Task: estimate the r²SCAN result for a (100)-oriented surface of ScZr5N4 (C2/m, #12).
Answer: surface energy 1.5 J/m²

Q: What does r2SCAN+rVV10 give for the (311) surface of AgGa15Ge4Sb8Te4 (Cm)?
A: The surface energy is 0.7 J/m².

Task: estimate the r²SCAN result for a (10-1)-oriented surface of Ca5CdO6 (C2/m, #12).
Answer: surface energy 0.8 J/m²

Task: estimate the r²SCAN result for a (103)-oriented surface of Ag2BeSiSe4 (I-4, #82).
Answer: surface energy 0.5 J/m²

Task: estimate the r²SCAN result for a (110)-oriented surface of Li2Ag4In3 (C2/m, #12).
Answer: surface energy 0.7 J/m²

Task: estimate the r2SCAN+rVV10 result for the (111) surface of AlSb15Br48 (Cm).
Answer: surface energy 0.2 J/m²

Q: What does r²SCAN give for a (111)-oriented surface of TaWB (Cmcm, #63)?
A: The surface energy is 3.4 J/m².

Task: estimate the r2SCAN+U+rVV10 result for a (11-2)-oriented surface of Ti2VO5 (C2/c, #15).
Answer: surface energy 1.6 J/m²

Q: What does r²SCAN give for the (112) surface of MnFe14Al (Cmmm)?
A: The surface energy is 2.5 J/m².

Q: What does r²SCAN give for a (013)-oriented surface of RuIr3O8 (Immm, #71)?
A: The surface energy is 2.0 J/m².

Task: estimate the r²SCAN result for a (11-20)-oriented surface of Zr5PdSb3 (P6_3/mcm, #193).
Answer: surface energy 1.5 J/m²

Task: estimate the r²SCAN result for a (302)-oriented surface of ZrMoAl (Amm2, #38).
Answer: surface energy 2.2 J/m²

Task: estimate the r²SCAN result for a (112)-oriented surface of Sr5Al6O14 (Cmc2_1, #36) (remark: may be polar).
Answer: surface energy 1.3 J/m²

Q: What does r²SCAN give for a (51-1)-oriented surface of Cu8Mg4Ge4NTe15 (Cm, #8)?
A: The surface energy is 0.4 J/m².

Q: What does r²SCAN give for a (210)-oriented surface of WFeB (Pnma, #62)?
A: The surface energy is 3.1 J/m².

Q: What does r²SCAN give for the (11-22) surface of LuSnSbO6 (P312)?
A: The surface energy is 1.4 J/m².